Calculated properties

[r²SCAN] PtCa2N2 in Immm: energy of formation = -0.7 eV per atom
[r²SCAN] Al3Ta5B in P63/mcm: energy of formation = -0.4 eV per atom
[r²SCAN] RuBa3O6 in P21/c: energy of formation = -2.3 eV per atom
[r²SCAN] ScIrO4 in P2/c: energy of formation = -2.0 eV per atom
[r²SCAN] RuGdPO in P4/nmm: energy of formation = -2.2 eV per atom
[r2SCAN+rVV10] CuSc3Si2 in Pnma: energy of formation = -0.7 eV per atom
[r²SCAN] Al2Ca3Ge2 in Immm: energy of formation = -0.6 eV per atom
[HSE06] Cu2ZrSe3 in C2/m: energy of formation = -0.9 eV per atom